First-principles data

| Formula | Space group | Method | Surface energy γ [J/m^2] |
|---|---|---|---|
| Co$_2$NiGe$_2$ (011) surface | Pmma | r²SCAN | 1.7 |